Calculated properties

Within r2SCAN+SOC, Ca₂Pt₆Si₃ in P31m is found to have a density of states within about 0.4 eV of the Fermi energy of 0.368 states/eV per atom.